Calculations on a neutral Sn-on-Cu antisite defect (SnCu) (site 5 of 5) in AuCu$_{5}$Sn$_{3}$Bi$_{3}$ (No. 156) (36-atom supercell) with HSE06 yield a density of states within about 0.4 eV of the Fermi energy of 0.324 states/eV per atom.
Calculations on substitutional Pt on the Ni site (PtNi) in ordered Hf$_{0.5}$Zr$_{0.5}$NiGe$_{2}$ (No. 99) (substituted fraction x = 1/8) with GAM yield a density of states within about 0.4 eV of the Fermi energy of 0.587 states/eV per atom.